DFT results

evGW@r²SCAN gives tetragonal ordered Cs3Au2Br0.5Cl0.5 (I4/mmm) a calculated minimum vertical band gap of 3.661 eV.
PBEsol+DMFT predicts that rhombohedral MnS2 (R-3m) (+3.6% biaxial strain in (0001), no Poisson relaxation) has a largest long-lived d-shell local moment in the paramagnetic state of 3.249 Bohr magnetons and an instantaneous d-shell moment (maximum over sites) of 3.471 Bohr magnetons.
PBEsol+DMFT predicts that L12 Ni3In (+2.4% axial strain along [001] at fixed cross-section) has a largest long-lived d-shell local moment in the paramagnetic state of 0.226 Bohr magnetons, an instantaneous d-shell moment (maximum over sites) of 1.006 Bohr magnetons and a quasiparticle mass enhancement factor m*/mb of 1.960.
DFT (PBEsol) predicts that tetragonal TaRh (P4/nmm) has a compression modulus of 238 GPa.
BEEF-vdW gives monoclinic Ag2Cu3Al2 (C2/m) a heat of formation of -0.1 eV/atom.
rev-vdW-DF2 predicts that hexagonal ZrSe (P63mc) has a volume of 24 A^3/atom.
DFT (r2SCAN) gives monoclinic ordered Cs0.5Rb0.5AlS2 (C2) (uniaxial strain ∥ [010]: -3%) a strain energy of 1.773 meV per atom and a σ (uniaxial, tension positive) of -0.631 GPa.
PET-OMat-S (machine-learned potential) predicts that B3 BeSe (+1.6% biaxial strain in (110), no Poisson relaxation) has a strain energy of 5.079 meV per atom and an average in-plane normal stress (+ tensile, − compressive) of 2.815 GPa.